Computed values

We ran r²SCAN+rVV10 on LiRbSb₂Cl₈ (P1̄, triclinic) and found that its formation energy from the elements is -1.43 eV atom⁻¹.